First-principles data

Calculations on MgFeSn4 in I4/mcm, #140 with r2SCAN yield a mean spins with what they induce (Fe) of 1.71 μB.
Calculations on Y2TiVO6 in P21/c with r²SCAN+U yield a mean spins with what they induce (V) of 3 μB.
With r2SCAN, we obtain for MnPSe3 in C2/m, #12 a mean spins with what they induce (Mn) of 4.93 μB.
Calculations on Ba2MnCrO6 in C2/m, #12 with r2SCAN yield a mean spins with what they induce (Mn) of 2.74 μB and a mean spins with what they induce (Cr) of 1.74 μB.
With r²SCAN+U, we obtain for Ag2VF6 in P21/c a mean spins with what they induce (V) of 1 μB.
With r2SCAN, we obtain for CaCo4Sn4Ge2 in I-42m, #121 a mean spins with what they induce (Co) of 0.09 μB.
With r2SCAN, we obtain for Rb3AgMn2Br9 in P-3m1 a mean spins with what they induce (Mn) of 4.49 μB.
Calculations on Ra2Cu(PO4)2 in C2/m with r²SCAN+U yield a mean spins with what they induce (Cu) of 1 μB.
With r²SCAN+U, we obtain for YMoO4 in C2/c, #15 a mean spins with what they induce (Mo) of 1 μB.
With r2SCAN, we obtain for Sr2RhTiO6 in C2/m, #12 a mean spins with what they induce (Rh) of 0.99 μB.
With r2SCAN, we obtain for Ti4PtBi2 in I4/mcm, #140 a mean spins with what they induce (Ti) of 1 μB.
Calculations on VF4 in C2/m with r²SCAN+U+rVV10 yield a mean spins with what they induce (V) of 1 μB.
Calculations on HfNi4Pd in F-43m with r2SCAN yield a mean spins with what they induce (Ni) of 0.30 μB.
Calculations on Mg6VO8 in Fm-3m, #225 with r²SCAN+U yield a mean spins with what they induce (V) of 1 μB.
With r2SCAN, we obtain for defect chalcopyrite MnGa2Se4 a mean spins with what they induce (Mn) of 5 μB.
Calculations on Ca6MnO8 in Fm-3m, #225 with r²SCAN+U yield a mean spins with what they induce (Mn) of 3 μB.
Calculations on Mn3PSe8 in R-3m with r²SCAN+rVV10 (remark: Some of its fitted couplings may be false, so none of these values can be relied on) yield a mean spins with what they induce (Mn) of 2.7 μB.
With r2SCAN, we obtain for RbLi6OsO6 in R-3m a mean spins with what they induce (Os) of 3 μB.
Calculations on AgVS2 in P-6m2, #187 with r2SCAN (remark: With all its spins parallel, the crystal lies 26 meV per spin above this order in r2SCAN, which is far less than in the model. So its spins don't follow the model, and none of these values can be relied on) yield a mean spins with what they induce (V) of 0.60 μB.
With r²SCAN+U, we obtain for Li2CoMn(PO4)2 in P21/m, #11 a mean spins with what they induce (Co) of 3 μB and a mean spins with what they induce (Mn) of 5 μB.
Calculations on Fr3MoCl6 in P-31c with r²SCAN+U+rVV10 yield a mean spins with what they induce (Mo) of 3 μB.
Calculations on CoCr(PO4)2 in P21/m, #11 with r²SCAN+U yield a mean spins with what they induce (Co) of 4 μB and a mean spins with what they induce (Cr) of 3 μB.
Calculations on KCuPO4 in Pbca with r²SCAN+U yield a mean spins with what they induce (Cu) of 1 μB.
With r²SCAN+U+rVV10, we obtain for K3Na3MnI8 in R-3m, #166 a mean spins with what they induce (Mn) of 5 μB.